{"formula": "orthorhombic InCo2Nb2", "sg": "Cmmm", "xc": "DFT (r2SCAN)", "Néel temperature [K]": 201, "Curie–Weiss temperature [K]": -132}
{"formula": "hexagonal Zn2AuRhBa4", "sg": "P-6m2", "case": "197Au Mössbauer effect", "xc": "r2SCAN+rVV10", "Au quadrupole splitting [mm/s]": 2.77, "Au-site V_zz [×10²¹ V/m²]": 26.2, "Au quadrupolar asymmetry parameter η_Q": 0.00}
{"formula": "Y2TeO6", "sg": "P212121", "case": "electrons", "xc": "r2SCAN + spin-orbit coupling", "Seebeck coefficient at 300 K and a carrier concentration of 1e+21 cm⁻³ [μV/K]": -12}
{"formula": "MgSO3·6H2O", "sg": "R3", "xc": "r2SCAN+rVV10", "Mg root mean square displacement (1D RMSD) at 298 K [Å]": 0.121, "H root mean square displacement (1D RMSD) at 298 K [Å]": 0.185, "S root mean square displacement (1D RMSD) at 298 K [Å]": 0.138, "O root mean square displacement (1D RMSD) at 298 K [Å]": 0.156}
{"formula": "NiSb (10-10)/trigonal GeO2 (10-10) interface", "xc": "r2SCAN+rVV10", "minimum atom–atom distance between film and substrate [Å]": 1.97, "dipole potential step across the interface [eV]": -1.06}
{"formula": "Sr2InNbO6", "sg": "P21/c", "case": "W on Nb's site", "xc": "r2SCAN with HSE06 band edges", "ZPL for capture of a valence-band hole (initial charge state 0) [eV]": 4.21, "Franck–Condon shift for hole capture at charge 0 [eV]": 0.99, "mean phonon energy E_ph for capture of a hole by the 0 charge state [meV]": 81, "emission peak energy for radiative hole capture in charge state 0 [eV]": 3.22, "PL band width W(300 K) for hole capture by the 0 state [eV]": 0.70}
{"formula": "2H-molybdenum disulfide", "sg": "P63/mmc", "case": "hydrogen–tantalum complex (H_{i}–Ta_{Mo})", "xc": "hybrid DFT (HSE06)", "remark": "shallow levels aren't counted", "charge state stable across the entire band gap [e]": 0}
{"formula": "tetragonal Ga12AuCa2", "sg": "P4/mmm", "case": "197Au Mössbauer effect", "xc": "DFT (r2SCAN)", "Au quadrupole splitting [mm/s]": -0.05}